{"formula": "titanium tin oxide (Ti2Sn3O10)", "sg": "Pca21, no. 29", "case": "(130) surface", "xc": "r²SCAN", "surface energy [J/m2]": 1.41}
{"formula": "Rb2AgSbTe4", "sg": "I-42m", "xc": "HSE", "volume [Å³/atom]": 37.6}
{"formula": "ScInSe2", "sg": "R-3m", "xc": "HSE", "volume [Å³/atom]": 25.6}
{"formula": "intermetallic Ca3Mg2Hg3", "sg": "P63/mcm, no. 193", "xc": "r²SCAN", "net moment [μB/atom]": 0.00}
{"formula": "intermetallic La3Co8", "sg": "Im-3m, no. 229", "xc": "a learned potential, Reuss's bound at 300 K, on a structure that the potential relaxed and DFT didn't", "Reuss bulk modulus at 300 K by a learned potential [GPa]": 84.4}
{"formula": "intermetallic Rb2Pt", "sg": "Pn-3m, no. 224", "xc": "r2SCAN+rVV10", "net moment [μB/atom]": 0.00}
{"formula": "RhSbSe", "sg": "Pca21, no. 29", "xc": "r²SCAN", "volume [Å³/atom]": 20.1}
{"formula": "HfP2O7", "sg": "P21/c", "xc": "HSE", "calculated band gap [eV]": 7.12}
{"formula": "intermetallic TaPdPt2", "sg": "P21/m, no. 11", "case": "(201) surface", "xc": "r²SCAN", "work function [eV]": 4.98}
{"formula": "chalcopyrite InAgSe2", "case": "gap: HSE06, wavelength: 1550, thickness: 500", "xc": "an independent-particle absorption spectrum (r2SCAN+rVV10, shifted to HSE06's gap)", "calculated height of the onset of absorption above the band gap [eV]": 0.10, "refractive index at 1550 nm": 2.87, "birefringence at 1550 nm": 0.050, "observed": "refractive index = 2.62 (chalcopyrite, at 10600 nm), size of the birefringence = 0.003 (ne > no)"}
{"formula": "Sr4Ti4O11", "sg": "P4/mmm", "xc": "r²SCAN", "bulk modulus [GPa]": 173}
{"formula": "Y2Si2O7", "sg": "P21/m", "xc": "r²SCAN", "net moment [μB/atom]": 0.00}
{"formula": "Ge2SiAs", "sg": "R-3m, no. 166", "xc": "r2SCAN+D4", "shear modulus [GPa]": 34, "Young's modulus [GPa]": 82}
{"formula": "NaCl-type PaAs", "xc": "r²SCAN", "bulk modulus [GPa]": 123}
{"formula": "potassium selenide (K2Se5)", "sg": "C2/m, no. 12", "case": "gap: HSE06, wavelength: 589, thickness: 100", "xc": "an independent-particle absorption spectrum (r2SCAN, shifted to HSE06's gap)", "calculated height of the onset of absorption above the band gap [eV]": 0.32, "refractive index at 589 nm": 4.12, "birefringence at 589 nm": 0.951}
{"formula": "intermetallic Ca4MgNi", "sg": "F-43m, no. 216", "xc": "r²SCAN", "mean ε2 of the transitions between bands from 800 to 2500 nm": 31.5, "mean absorption of a small sphere in water from 700 to 1350 nm [μm² per μm³]": 5.8, "mean absorption of a small sphere in water from 400 to 700 nm [μm² per μm³]": 42.3}
{"formula": "ZnGa2GeN4", "sg": "I-42m", "case": "temperature: 300", "xc": "r²SCAN", "lattice thermal conductivity along c at 300 K by the Boltzmann equation in r2SCAN [W/(m K)]": 88.56}
{"formula": "cobalt vanadium oxide (CoVO4)", "sg": "P2/c, no. 13", "xc": "r2SCAN+U with the gap of HSE06, with independent particles", "film's extinction coefficient k at 365 nm": 1.40, "film's refractive index n at 365 nm": 3.50}
{"formula": "intermetallic CsAu2", "sg": "Immm, no. 71", "case": "(103) surface", "xc": "r2SCAN+rVV10", "surface energy [J/m2]": 0.47}
{"formula": "AlSi2P", "sg": "R3m", "xc": "HSE", "calculated band gap [eV]": 1.40}
{"formula": "Ge4S5", "sg": "P-3m1, no. 164", "xc": "GGA-PBEsol", "lowest plasma frequency of any direction [eV]": 2.08, "highest plasma frequency of any direction [eV]": 3.35, "plasma frequency along a [eV]": 3.35, "plasma frequency along b [eV]": 3.35, "plasma frequency along c [eV]": 2.08, "root-mean-square Fermi velocity [10⁵ m/s]": 4.84}
{"formula": "Ga2OF4", "sg": "P21/c", "case": "(10-1) surface", "xc": "r²SCAN", "surface energy [J/m2]": 0.61}
{"formula": "Rb2Mo3O12Te", "sg": "P31c, no. 159", "case": "(10-12) surface", "xc": "r²SCAN", "surface energy [J/m2]": 0.39}
{"formula": "Mg2B2O5", "sg": "P-1, no. 2", "xc": "r²SCAN", "density [g/cm³]": 2.92, "energy above competing phases [meV/atom]": -17, "cohesive energy [eV/atom]": 6.18, "observed": "density = 2.92 g/cm³ (triclinic)"}